Calculated properties

When Mo(CO)6 adsorbed on a full inhibitor layer of trimethoxy(propyl)silane (bound by Si(nPr)(OMe)3 → SiC5H13O2* + CH2O* + ½ H2; 2.0 per nm²), less one molecule per cell, on Mo (110), bare (supercell area of 1.54 nm²) is calculated with r²SCAN+rVV10 (remark: the adsorbed molecule has taken so much charge that it has all but reacted; the inhibitors move aside, over an unknown barrier), the shortest distance from the molecule's C to the surface's Mo is 2.11 Å, the height of the precursor's Mo above the undisturbed layer's top heavy atom is -2.8 Å and the net Bader charge of the adsorbed molecule is -3.62 e.